Simulation summary

| crystal | case | method | Wiberg bond order from In to the ligand's sulfuryl O | Wiberg bond order from In to water |
|---|---|---|---|---|
| [In(HSO4)(H2O)5]2+ in water | octahedral, singlet, ligand bound by 1 sulfuryl O, protonated at sulfuryl O; ligand, in any protonation state: sulfate | ωB97M-V/SMD//B3LYP-D4 with no outer waters | 0.36 | 0.33 |